Calculated properties

Task: estimate the r²SCAN result for As at the Σ7 (321)[-111] symmetric tilt grain boundary in bcc Mo (one solute atom per 0.93 nm²) (remark: this method missed its lab check).
Answer: segregation energy at the most stable site, relative to a substitutional site in bulk Mo (negative = favorable segregation) -1.27 eV